Q: What does r2SCAN+SOC give for the (100) surface of IrB (P4/nmm) (4.3 Å film)?
A: The WF is 5.2 eV.

Q: What does BEEF-vdW give for the (100) surface of CeRh2B2C (I4/mmm) (7.6 Å film)?
A: The WF is 4.3 eV.

Q: What does DFT (LDA) give for a (010)-cut slab of Mo₅V₆Ti (t_film ≈ 13 Å, surface ∥ parent {110}_cubic, outermost V → W)?
A: The WF is 4.8 eV.

Q: What does vdW-DF-C09 give for a (110)-oriented surface of AgYLaMg (P4mm) (7.9 Å slab)?
A: The WF is 2.7 eV.